First-principles data

formula, space group, case, method, result
titanium disulphide, "P-3m1, No. 164", -, r²SCAN+rVV10, lowest optical-branch frequency at the BZ center (negative for an imaginary mode) 148.3 cm^-1
TiCuAl2, R3m, -, EAM (force field), lowest optical-branch frequency at the BZ center (negative for an imaginary mode) 85.61 cm^-1
Ga4O4TeSe, "Cmmm, No. 65", -, SevenNet-l3i5 (machine-learned potential), lowest optical-branch frequency at the BZ center (negative for an imaginary mode) -152.2 cm^-1
Ba2ZrTiO6 (barium zirconium titanium oxide), "Fm-3m, No. 225", +0.5% biaxial strain in the (001) plane, DFT (PBEsol), lowest optical-branch frequency at the BZ center (negative for an imaginary mode) 108.2 cm^-1; average ε∞ 5.692; polarization-averaged long-wavelength refractive index 2.386; linear birefringence (e-ray index minus o-ray index) 0.005
B2Te5, I4/m, -, DFT (PBEsol), lowest optical-branch frequency at the BZ center (negative for an imaginary mode) 86.95 cm^-1
KNi2Se2 (potassium nickel selenide), "I4/mmm, No. 139", +2% biaxial strain in the (001) plane, DFT (PBEsol), lowest optical-branch frequency at the BZ center (negative for an imaginary mode) 28.89 cm^-1
SnGeO4, "Cmmm, No. 65", "+2% biaxial strain in the (001) plane, other dimensions held", DFT (PBEsol), lowest optical-branch frequency at the BZ center (negative for an imaginary mode) 135.0 cm^-1
SnSi5, P3m1, -, GFN1-xTB (tight binding), lowest optical-branch frequency at the BZ center (negative for an imaginary mode) 51.29 cm^-1